Calculated properties

intermetallic La8Ag6CuAu (I4/mmm) was studied in PET-OMat-S (machine-learned potential), where its formation energy per atom equals -0.32 eV per atom.
The point defect Sn_Al (site 4 of 4) in intermetallic CaMg3Al8 (P3m1) (1 in 24) was studied in PBEsol, where its substitution energy equals 0.15 eV.
B2 CdLu was studied in WC, where its DOS within ~0.2 eV of EF equals 0.798 states/eV per atom and its average Fermi velocity equals 4.694 10⁵ m/s.
the scandium chromium telluride ScCr2Te4 (C2/m) was studied in PBEsol, where its magnetization M equals 0.95 μ_B/atom.
Within r2SCAN, intermetallic Zr3Co (Cmcm) is found to have a calculated bandgap of 0.00 eV.
A (110) slab of barium zirconium tungsten nitride BaZrWN4 (P21/m) (8.0 Å film) was studied in HSE12s (remark: doubtful: the cells may differ in a second way, such as a distortion that only some of them made, so their differences needn't come from the stated change), where its IP equals 4.28 eV.
The (100) surface of NbPd2 (I4/mmm) (6.7 Å film) was studied in PBEsol, where its surface energy σ equals 2.62 J/m2.
Within optB88-vdW, Nb2V3Rh (P63/mmc) is found to have a DOS within ~0.4 eV of EF of 1.142 states/eV per atom.
The (010) surface of SrHOI (Pnma) (4.2 Å film) was studied in r2SCAN, where its EA equals 1.60 eV.
A (001) slab of westerveldite (iron monoarsenide) (11.8 Å film) was studied in PBEsol (remark: not the ground state), where its surface energy σ equals 1.87 J/m2.
Within PBEsol, Ti2TaSb (P42/mmc) is found to have a DOS within ~0.4 eV of EF of 1.271 states/eV per atom.
A (11-20) slab of yttrium gallium selenide YGaSe2 (R-3m) (6.0 Å film) was studied in BEEF-vdW (remark: doubtful: it includes the strain energy of another functional's geometry), where its surface energy σ equals 0.73 J/m2.
Within HSE06, AlGa6AsSb6 (R3m) is found to have a DOS within ~0.4 eV of EF of 0.028 states/eV per atom.
Within vdW-DF-cx, intermetallic ScPt5 (P6/mmm) (remark: doubtful: it includes the strain energy of another functional's geometry) is found to have a formation energy per atom of -0.43 eV per atom.
Within BEEF-vdW, Ti2Pd9Al (P4/mmm) is found to have a DOS within ~0.4 eV of EF of 0.477 states/eV per atom.
the intermetallic La5AgIn4(110) surface (P4/mmm) (10.4 Å film) was studied in r²SCAN+SOC (remark: doubtful: it includes the strain energy of another functional's geometry), where its surface energy σ equals 0.76 J/m2.